First-principles data

Task: estimate the LAK result for CoCuHf2Sn2 (space group P3m1) (remark: doubtful).
Answer: electronic DOS in a window of about ±0.2 eV centered on the Fermi energy 0.105 states/eV per atom

Task: estimate the DFT-PBE result for Al3N4W (space group P-6m2).
Answer: electronic DOS in a window of about ±0.2 eV centered on the Fermi energy 0.199 states/eV per atom

Task: estimate the DFT-PBEsol result for fluorite-type Al2Pt (ε_biax = -1% in the (001) plane).
Answer: electronic DOS in a window of about ±0.2 eV centered on the Fermi energy 0.394 states/eV per atom, mean carrier speed at the Fermi energy 9.811 10⁵ m/s, E(ε) − E(0) 1.773 meV per atom and ⟨σ∥⟩ (tension positive) -1.631 GPa

Task: estimate the PW91 result for HfMoN2 (space group P-6m2).
Answer: electronic DOS in a window of about ±0.2 eV centered on the Fermi energy 0.614 states/eV per atom and mean carrier speed at the Fermi energy 2.787 10⁵ m/s

Q: What does PBE+D3 give for GaLi2Pb (space group P4/mmm) (cell parameters taken from Li2PbSn) (remark: doubtful: the k-mesh, or the interpolation on it, may be too coarse)?
A: The electronic DOS in a window of about ±0.2 eV centered on the Fermi energy is 0.315 states/eV per atom and the mean carrier speed at the Fermi energy is 9.059 10⁵ m/s.

Q: What does DFT-r2SCAN give for double perovskite MoO6Sr2Ti (space group Fm-3m)?
A: The electronic DOS in a window of about ±0.2 eV centered on the Fermi energy is 0.331 states/eV per atom.

Q: What does rev-vdW-DF2 give for NbSnTe4 (space group P-6m2) (P = 4 GPa)?
A: The electronic DOS in a window of about ±0.2 eV centered on the Fermi energy is 0.892 states/eV per atom.

Q: What does DFT-r2SCAN give for CsCl-type LaZn?
A: The electronic DOS in a window of about ±0.2 eV centered on the Fermi energy is 0.990 states/eV per atom and the mean carrier speed at the Fermi energy is 3.992 10⁵ m/s.

Task: estimate the r2SCAN+rVV10 result for Ni2S3Sb2Se3 (space group R3).
Answer: electronic DOS in a window of about ±0.2 eV centered on the Fermi energy 0.533 states/eV per atom

Task: estimate the DFT-r2SCAN result for AuLi3 (space group Fm-3m).
Answer: electronic DOS in a window of about ±0.2 eV centered on the Fermi energy 0.301 states/eV per atom, mean carrier speed at the Fermi energy 7.808 10⁵ m/s, GH 10.40 GPa, Young's modulus (Voigt–Reuss–Hill average) 28.50 GPa, stiffness matrix element C11 39.13 GPa and stiffness matrix element C12 35.52 GPa

Q: What does revPBE+D3(BJ) give for Ag3Au3Cu2 (space group P-4m2) (ε_biax = +3% in the (001) plane) (remark: doubtful: the k-mesh, or the interpolation on it, may be too coarse)?
A: The electronic DOS in a window of about ±0.2 eV centered on the Fermi energy is 0.288 states/eV per atom.

Task: estimate the DFT (LDA) result for SrSnPb2 (space group P4/mmm) (remark: doubtful).
Answer: electronic DOS in a window of about ±0.2 eV centered on the Fermi energy 0.411 states/eV per atom and mean carrier speed at the Fermi energy 4.642 10⁵ m/s